According to r2SCAN+rVV10, RuO4 adsorbed on a full inhibitor layer of thiophene (bound by thiophene → C4H4S*; 2.5 per nm²), less one molecule per cell, on bare Ru(0001) (1.57 nm² cell) has a shortest distance from the molecule's O to the surface's Ru of 1.91 Å, a height of the precursor's Ru above the undisturbed layer's top heavy atom of 0.5 Å and a net Bader charge of the adsorbed molecule of -1.85 e.